Calculated properties

According to r2SCAN+rVV10, B2H6 adsorbed on fluorinated monoclinic ZrO2(-111), with 18.0 F per nm² (coverage 0.75 per nm², intact) (remark: the surface is metastable, as it has a lower form) has a shortest H-Zr bond length between adsorbate and surface of 2.40 Å and a largest change in B-H bond length on adsorption of 0.016 Å. According to rev-vdW-DF2, atomic H adsorbed on bare ZrN(100) (coverage 0.73 per nm²) has a shortest H-Zr bond length between adsorbate and surface of 1.95 Å.